Hf0.86Lu0.14O1.93 glass
functional: r²SCAN+rVV10
remark: a learned potential made the glass
density: 9.502 g/cm³
Young's modulus: 156 GPa
mean coordination of the cations: 6.41
mean bond length: 2.125 Å
formation energy: -3.75 eV/atom

amorphous Sb36Ge27In7Te30
functional: r²SCAN+rVV10
remark: a learned potential made the glass
density: 5.890 g/cm³
Young's modulus: 34.3 GPa
mean coordination: 3.23
mean bond length: 2.786 Å
formation energy: 0.0522 eV/atom

non-crystalline SiO2–TiO2 (93 mol% SiO2, 7 mol% TiO2)
functional: DFT-HSE06
remark: a learned potential made the glass
calculated gap with tail states: 5.55 eV

hafnium silicon oxynitride glass (Si/(Hf+Si) = 0.13, N/(N+O) = 0.07)
functional: r²SCAN with HSE06's shift
remark: a learned potential made the glass
calculated Tauc gap: 4.79 eV
refractive index at 633 nm: 2.081

glassy Fe0.66B0.24P0.1
functional: DFT-r2SCAN
remark: a learned potential made the glass
density: 6.898 g/cm³
mean coordination: 11.7
mean bond length: 2.424 Å
formation energy: -0.0632 eV/atom

Si-C glass (5 at.% C, balance Si, 2.326 g/cm3)
functional: r²SCAN with HSE06's shift
remark: a learned potential made the glass; this method failed a lab check: refractive index
refractive index at 633 nm: 4.326

Hf0.44Sc0.44Y0.12O1.72 glass
functional: r²SCAN with HSE06's shift
remark: a learned potential made the glass
calculated Tauc gap: 5.42 eV
refractive index at 633 nm: 2.083

Y0.78Zr0.22O1.61 glass
functional: DFT-r2SCAN
remark: a learned potential made the glass
static dielectric constant: 18.9